Computed values

[r2SCAN with semicore states] non-crystalline In–Ga–Zn oxide with [In]:[Ga]:[Zn] = 5:1:6, 90 O atoms, non-defective cell, melt-quench realization 7 (remark: such values missed their lab check; a learned potential made the glass): mean size of the quadrupole coupling C_Q of ¹⁷O (over all) = 3.04 MHz, mean size of the quadrupole coupling C_Q of ¹⁷O (over the 20 bonded to 3 metals) = 4.42 MHz, mean size of the quadrupole coupling C_Q of ¹⁷O (over the 69 bonded to 4 metals) = 2.65 MHz